* baddeleyite-type HfO2, interstitial Ni atom, net magnetization 1 μB (q = -1), 0 μB (q = -2): hybrid DFT (HSE06) (remark: one charge is never the lowest (negative U)) mass-weighted displacement ΔQ between the charge states (-1/-2) 6.73 amu^½ Å, largest displacement of an atom between the charge states (-1/-2) 0.76 Å
* rhombohedral BaTiO3, Na incorporated on the Ti sublattice: r²SCAN with HSE06 band edges highest stable charge 0.00 e, lowest stable charge -3 e
* 2H-phase MoSe2 (P63/mmc) with 4.17% Tc-for-Mo substitution (dopant concentration 6.7×10²⁰ cm⁻³), bulk layered crystal, periodic neutral dopants, undoped r2SCAN+rVV10 lattice, site symmetry mm2, no SOC: r²SCAN on r²SCAN+rVV10 geometries (remark: not checked against measurements; another form is close in energy, and other methods may prefer it) share of the conduction band edge on Tc 8.2 %, spin splitting of the conduction band edge (minority minus majority) -0.058 eV
* Pt2Si in I4/mmm, interstitial O next to a vacancy of Si, in a hole beside the vacant site: RPBE + defect scattering theory (remark: not checked against measurements) residual resistivity in the dilute limit (averaged over directions) 24.7 μΩ cm per at.%